Calculated properties

## orthorhombic BeSiN2 [Pna21], (110) surface, ending in BeN over BeN and SiN, from the bulk band edges
DFT-r2SCAN results
electron affinity (EA): 1.91 eV

## SrSi(AsO₄)₂(112) slab [C2/m], terminated by O over O and As, from the bulk band edges
DFT-HSE06 results
electron affinity (EA): 3.93 eV

## alpha-cobalt(II) metavanadate(001) slab, terminated by O over V, from the bulk band edges
DFT-HSE06 results
electron affinity (EA): 3.99 eV

## strontium magnesium tungstate(100) slab [Fm-3m], terminated by half a plane of Sr₂O₂ over MgWO₄, from the bulk band edges
DFT-HSE06 results
electron affinity (EA): 0.48 eV

## Pb₃SnTe₄(210) slab [Pm-3m], terminated by half a plane of Pb₂Te₂ over PbSnTe₂, from the bulk band edges
r2SCAN+rVV10 results
electron affinity (EA): 3.88 eV

## CuCd2GaTe4 [I-42m], (110) surface, ending in CuGaTe2 over Cd2Te2, from the bulk band edges
r2SCAN+rVV10 results
electron affinity (EA): 4.31 eV

## SeS2 [P1], (100) surface, ending in S over S and S, from the bulk band edges
DFT-HSE06 results
electron affinity (EA): 3.76 eV

## La₃FeO₇(101) slab [Cmcm], terminated by half a plane of O over O and O, from the bulk band edges
DFT-r2SCAN results
electron affinity (EA): 5.16 eV

## RbFeS2 [Immm], (001) surface, ending in Rb over S, from the bulk band edges
DFT-HSE06 results
electron affinity (EA): 2.25 eV

## C₁₀H₁₈Cu₂N₄O₁₀(01-1) slab [P-1], terminated by H (out of H₂O₂) over O (out of NHO), H, half a plane of H, H, N, NH (out of NHO), Cu, HO₂ (out of H₂O₂) and H, from the bulk band edges
r2SCAN+rVV10 results
electron affinity (EA): 3.33 eV

## chalcopyrite MgGeSb₂(101) slab, terminated by half a plane of Sb over Mg, from the bulk band edges
r2SCAN+rVV10 results
electron affinity (EA): 3.68 eV

## NdHO [P4/nmm], (100) surface, ending in HO over 2 Nd, from the bulk band edges
DFT-HSE06 results
remark: 4f levels left out
electron affinity (EA): 1.67 eV

## ordered Mg₀.₅Zn₀.₅SiAs₂(110) slab [I-4], terminated by MgSiAs₂ over As, from the bulk band edges
DFT-r2SCAN results
electron affinity (EA): 3.60 eV

## Ba3MgSb2O9 [P63/mmc], (10-10) surface, ending in Ba2O2 (out of Ba2Sb2O2) over 2 O, 2 Sb (out of Ba2Sb2O2) and 4 O, from the bulk band edges
DFT-r2SCAN results
electron affinity (EA): 0.99 eV

## MnSn₄Te₅(100) slab [I4], terminated by SnTe over MnTe, from the bulk band edges
DFT-HSE06 results
electron affinity (EA): 3.89 eV

## CaMn(BO₃)₂(10-14) slab [R-3], terminated by O over O and B, from the bulk band edges
DFT-HSE06 results
electron affinity (EA): 4.54 eV

## BaSnS₃(011) slab [Pnma], terminated by Ba over S, from the bulk band edges
r2SCAN+rVV10 results
electron affinity (EA): 4.11 eV

## disodium disilicate(10-2) slab [P2₁/c], terminated by O over O and Si, from the bulk band edges
DFT-HSE06 results
electron affinity (EA): 2.04 eV

## NaBe₄SbO₇(0001) slab [P6₃mc], terminated by Sb over 4 O, from the bulk band edges
DFT-HSE06 results
electron affinity (EA): 1.08 eV

## C₈H₁₀K₂N₂Zn(100) slab [C2/c], terminated by half a plane of K over H, from the bulk band edges
DFT-HSE06 results
electron affinity (EA): 0.26 eV

## Y₂SiO₄(CO₃) [P-1], (010) surface, terminated by O (out of OC) over C (out of OC) and O, from the bulk band edges
DFT-r2SCAN results
electron affinity (EA): 2.36 eV

## BaSrMnWO₆(111) slab [F-43m], terminated by half a plane of Mn over SrO₃, from the bulk band edges
DFT-HSE06 results
electron affinity (EA): 1.08 eV

## chalcopyrite BeSnAs₂(110) slab, terminated by As over BeSn, from the bulk band edges
DFT-HSE06 results
electron affinity (EA): 3.92 eV

## MgRh2SnO6 [R3], (0001) surface, ending in Rh over 3 O and Mg, from the bulk band edges
DFT-HSE06 results
electron affinity (EA): 3.99 eV

## Ba₃Co(CN)₃(10-10) slab [P6₃/m], terminated by N over Ba, from the bulk band edges
DFT-r2SCAN results
electron affinity (EA): 1.10 eV

## takedaite (tricalcium diborate), (10-11) surface, terminated by O over CaBO, from the bulk band edges
DFT-HSE06 results
electron affinity (EA): -1.96 eV

## α-uranium oxide tetrafluoride(10-10) slab, terminated by O over half a plane of F and U, from the bulk band edges
DFT-r2SCAN results
electron affinity (EA): 6.55 eV

## actinium trichloride(11-20) slab [P6₃/m], terminated by Cl over Cl, from the bulk band edges
DFT-HSE06 results
electron affinity (EA): 2.34 eV

## rubidium calcium tribromide(010) slab [Pnma], terminated by RbBr over Br, from the bulk band edges
DFT-HSE06 results
electron affinity (EA): 0.81 eV

## CuGaSeS(010) slab [Cc], terminated by Cu over GaSeS, from the bulk band edges
DFT-HSE06 results
electron affinity (EA): 4.07 eV

## CaCuSi4O10 [P4/ncc], (001) surface, ending in half a plane of Ca over CuO4, from the bulk band edges
DFT-HSE06 results
electron affinity (EA): 1.27 eV

## BaBi₂B₄O₁₀(001) slab [P2₁/c], terminated by O over BO₃, BiO, BaBi, O, B, 2 B, O, O, 2 O, 2 O, O, O, 2 B, B, O and BaBi₂O, from the bulk band edges
DFT-r2SCAN results
electron affinity (EA): 1.90 eV